compound  space group  method  result
GaMnPtZn  I-4m2  r2SCAN  interband ε2 (3 eV) 16; interband ε2 (5 eV) 7.9
Al2RhZr6  P-62m  r2SCAN  interband ε2 (3 eV) 15; interband ε2 (5 eV) 9.2
PdPt4Rh3  I4/mmm  r2SCAN  interband ε2 (3 eV) 13; interband ε2 (5 eV) 4.4
AgYZn4  P6/mmm  r2SCAN  interband ε2 (3 eV) 11; interband ε2 (5 eV) 7.2
Al4AuNi5  P4/mmm  r2SCAN  interband ε2 (0.5 eV) 27; interband ε2 (0.75 eV) 21; interband ε2 (1 eV) 27; interband ε2 (1.25 eV) 22; interband ε2 (1.5 eV) 15; interband ε2 (2 eV) 10
BaO6PuTi2  P4/mmm  r²SCAN+U  interband ε2 (3 eV) 0.60; interband ε2 (5 eV) 5.2
Sr2CuAu4Zn3  P-4m2  r2SCAN  interband ε2 (0.5 eV) 66; interband ε2 (0.75 eV) 33; interband ε2 (1 eV) 35; interband ε2 (1.25 eV) 27; interband ε2 (1.5 eV) 22; interband ε2 (2 eV) 14
Au4Bi5Ga  C2/m  r²SCAN+rVV10  interband ε2 (3 eV) 13; interband ε2 (5 eV) 4.3